First-principles data

compound, symmetry, case, theory, result
CoCuAl, I4mm, -2.4% uniaxial strain along [110], BEEF-vdW, electronic DOS in a window of about ±0.2 eV centered on the Fermi energy 0.526 states/eV per atom; average band velocity magnitude at E_F 3.737 10⁵ m/s; directionally averaged bare plasma frequency 4.449 eV; direction-averaged ρλ 11.50 10⁻¹⁶ Ω m²; strain energy per atom 3.920 meV per atom; σ_uniaxial (tensile > 0) -4.148 GPa
Ni-Cu-Sn compound NiCuSn4, "P4/mmm, no. 123", under +3.6% shear between [110] and [001], TM, electronic DOS in a window of about ±0.2 eV centered on the Fermi energy 0.383 states/eV per atom; shear stress component 0.711 GPa
Y-V-Ga compound YV2Ga2, "I4/mmm, no. 139", at p = 20 GPa, DFT (PBEsol), electronic DOS in a window of about ±0.2 eV centered on the Fermi energy 0.889 states/eV per atom
CaRuPtSi2, I-4m2, -, MS1, electronic DOS in a window of about ±0.2 eV centered on the Fermi energy 0.292 states/eV per atom